HSE06 on r2SCAN geometries run on cubic In2O3 (space group Ia-3) in which I replaces 2.08% of the O atoms (9.5×10²⁰ cm⁻³), non-SOC calculation, ordered array of neutral impurities, host at its undoped r2SCAN lattice constants (remark: not checked against measurements) finished: calculated ε̄ − E_V of the second-lowest in-gap impurity band = 0.68 eV, calculated lowest energy of the second-lowest impurity band in the forbidden gap, measured from the valence-band maximum = 0.67 eV, calculated top of the second-lowest impurity band in the gap above the valence band edge = 0.70 eV, filling fraction of the second-lowest in-gap impurity band = 100 %, share on I of the second-lowest impurity band in the gap = 27 %, share on I's neighbours of the second-lowest impurity band in the gap = 4 %
LAK on r2SCAN geometries run on 3C-SiC (F-43m) with Ti on 6.25% of the C sites (3.0×10²¹ cm⁻³), periodic array of neutral dopants, at the undoped r2SCAN lattice, site symmetry 3m, no spin-orbit coupling (remark: not checked against measurements; the valence band edge is ill-defined) finished: calculated ε̄ − E_V of the second-lowest in-gap impurity band = 1.83 eV, calculated lowest energy of the second-lowest impurity band in the forbidden gap, measured from the valence-band maximum = 1.22 eV, calculated top of the second-lowest impurity band in the gap above the valence band edge = 2.11 eV, filling fraction of the second-lowest in-gap impurity band = 100 %, share on Ti of the second-lowest impurity band in the gap = 46 %, share on Ti's neighbours of the second-lowest impurity band in the gap = 24 %
HSE06 on r2SCAN geometries run on 4H-SiC (space group P6₃mc) in which Pb replaces 6.25% of the C atoms (3.0×10²¹ cm⁻³), periodically repeated neutral dopants, h site coordinated by 4 Si, r2SCAN lattice constants of the pristine host, site symmetry 3m, no SOC (remark: not checked against measurements; the structure may be peculiar to so small a cell; another form is close in energy, and other methods may prefer it; the doped cell is a semimetal) finished: calculated ε̄ − E_V of the second-lowest in-gap impurity band = 1.34 eV, calculated lowest energy of the second-lowest impurity band in the forbidden gap, measured from the valence-band maximum = 0.93 eV, calculated top of the second-lowest impurity band in the gap above the valence band edge = 1.73 eV, filling fraction of the second-lowest in-gap impurity band = 100 %, share on Pb of the second-lowest impurity band in the gap = 34 %, share on Pb's neighbours of the second-lowest impurity band in the gap = 22 %